Task: estimate the LAK result for GeSnSi2O8 (P3).
Answer: mean electron effective mass 0.56 electron masses

Q: What does DFT-LDA give for Sb2AsPO10 (C2)?
A: The mean electron effective mass is 0.52 electron masses.

Task: estimate the DFT (PBEsol) result for Ti3SiO8 (C222).
Answer: mean electron effective mass 0.80 electron masses

Q: What does DFT (PBEsol) give for AlInPO5 (P1) (remark: doubtful)?
A: The mean electron effective mass is 1.12 electron masses.